{"compound": "SrNbPO2", "space_group": "P4/mmm", "method": "MS-PBEl", "formation energy [eV/atom]": -1.9}
{"compound": "tetragonal Rh2CoSn", "space_group": "I4/mmm", "method": "PET-OMat-S (machine-learned potential)", "formation energy [eV/atom]": -0.2}
{"compound": "orthorhombic Ca2SnO4", "space_group": "Pbam", "method": "DFT (PBEsol)", "calculated smallest direct gap [eV]": 2.905, "measured": "band gap = 5.05 eV"}
{"compound": "Ba6ZrO8", "space_group": "Fm-3m", "method": "r2SCAN meta-GGA", "calculated band gap [eV]": 3.0}
{"compound": "trigonal InGaSe2", "space_group": "P3m1", "method": "HSE06+D3", "calculated smallest direct gap [eV]": 1.353, "shear modulus (Hill average) [GPa]": 12.86, "Young's modulus (Hill average) [GPa]": 31.60, "elastic constant C11 [GPa]": 72.31, "elastic constant C12 [GPa]": 15.44, "elastic constant C13 [GPa]": 3.34}
{"compound": "monoclinic Cd4AtI7", "space_group": "Cm", "method": "rVV10", "remark": "doubtful", "mean electron effective mass [m_e]": 0.41}
{"compound": "orthorhombic TaGe2", "space_group": "Pnma", "method": "MACE-MPA-0 (machine-learned potential)", "shear modulus (Hill average) [GPa]": 97.49, "Young's modulus (Hill average) [GPa]": 245.7, "Poisson's ratio (Hill average)": 0.260, "longitudinal speed of sound in a polycrystal [km/s]": 5.304, "transverse speed of sound in a polycrystal [km/s]": 3.021, "elastic Debye temperature [K]": 389.5}
{"compound": "Hf4GaGeB2", "space_group": "P-6m2", "method": "r2SCAN meta-GGA", "density of states within about 0.2 eV of the Fermi level [states/eV per atom]": 0.419, "shear modulus (Hill average) [GPa]": 82.00, "Young's modulus (Hill average) [GPa]": 201.7, "elastic constant C11 [GPa]": 237.1, "elastic constant C12 [GPa]": 69.12, "elastic constant C13 [GPa]": 77.73}
{"compound": "tetragonal Mg2Co2Ge", "space_group": "P4/mbm", "method": "r2SCAN meta-GGA", "remark": "doubtful; without LO-TO splitting", "highest zone-center phonon frequency [cm-1]": 330}
{"compound": "orthorhombic Ga5InP4Sb2", "space_group": "Pmm2", "method": "TM", "remark": "doubtful: it includes the strain energy of another functional's geometry", "formation energy [eV/atom]": -0.2}
{"compound": "tetragonal Zr8C4O", "space_group": "P-4m2", "method": "DFT (PBEsol)", "formation energy [eV/atom]": -1.0}
{"compound": "tetragonal CdMnO3", "space_group": "I4/mcm", "system": "at the lattice parameters of CdTiO3", "method": "r2SCAN meta-GGA", "net magnetic moment [μB/atom]": 0.6}